When interstitial C (charge +1; spin moment 1 μB; 0.9 Å into the 4H-SiC from the interface; nearest its centre are C at 0.0 Å, C at 1.5 Å and C at 1.5 Å) in a stack of SiO2 on 4H-SiC(1-100) is calculated with PBEsol on HSE06 geometries (remark: atoms' shifts narrowly missed their lab check; one small model of the interface; includes a wider rearrangement of the stack; atoms move off their sites), the initial-state contribution to the defect-induced Si 2p binding-energy shift ΔEB of an individual atom 3.1 Å from the defect center (algebraically higher of 2 distinct shifts at that distance) is 0.84 eV, the defect-induced C 1s BE shift without final-state effects (one atom 3.2 Å from the defect center, lower signed value of the 2 site types there) is 0.26 eV and the initial-state contribution to the defect-induced C 1s binding-energy shift ΔEB of an individual atom 3.2 Å from the defect center (algebraically higher of 2 distinct shifts at that distance) is 0.53 eV.
We ran PBEsol on HSE06 geometries on a regular Si-Si bond with added Cl (charge 0; spin moment 1 μB; 1.0 Å into the Si from the interface; nearest its centre are Si at 0.9 Å, Cl at 1.7 Å and Si at 1.9 Å) in a stack of Si(001)–SiO2 interface model 2 (remark: atoms' shifts narrowly missed their lab check; one small model of the interface; the named bond stays whole, and another breaks) and found that its defect-induced Si 2p BE shift in the initial-state approximation (one atom, 5.5 Å from the defect center) is 0.05 eV.